Computed values

According to DFT-r2SCAN, triclinic Ac₃PdO₆ [P1̄] has a net magnetization of 0.00 μB/atom. At the DFT-r2SCAN level, rhombohedral K₃Ru₂O₆ [R3] shows a net magnetization of 0.00 μB/atom. At the DFT-r2SCAN level, MnRh4Ga3 [Pmmm] shows a net magnetization of 0.59 μB/atom. According to DFT-r2SCAN, tetragonal YFe₂As₂ [I4/mmm] has a net magnetization of 0.00 μB/atom. According to DFT-r2SCAN, orthorhombic Y₃Fe₂Ge₇ [Cmmm] has a net magnetization of 0.00 μB/atom. At the DFT-r2SCAN level, monoclinic LiCuRu₂O₆ [Cm] shows a net magnetization of 0.00 μB/atom. According to r²SCAN+U, orthorhombic ZnCr₂PaO₈ [F222] has a net magnetization of 0.25 μB/atom. According to r²SCAN+U+rVV10, triclinic TlMoCl₅ [P1̄] has a net magnetization of 0.29 μB/atom. According to r²SCAN+rVV10, PuI2Cl [Immm] has a net magnetization of 1.25 μB/atom. At the DFT-r2SCAN level, Y2FeCuC [P4/mmm] shows a net magnetization of 0.00 μB/atom. According to DFT-r2SCAN, rhombohedral NaTiSe₂ [R3̄m] has a net magnetization of 0.00 μB/atom. According to r²SCAN+U, LaU2O6 [P21] has a net magnetization of 0.33 μB/atom. According to DFT-r2SCAN, orthorhombic Eu₃Ga₈ [Immm] has a net magnetization of 1.91 μB/atom. At the DFT-r2SCAN level, tetragonal TiFePd₁₄ [P4/mmm] shows a net magnetization of 0.33 μB/atom. According to r²SCAN+U+rVV10, monoclinic PbMnInBr₅ [C2/c] has a net magnetization of 0.00 μB/atom. According to DFT-r2SCAN, Li3Ca2PtO6 [C2/m] has a net magnetization of 0.08 μB/atom.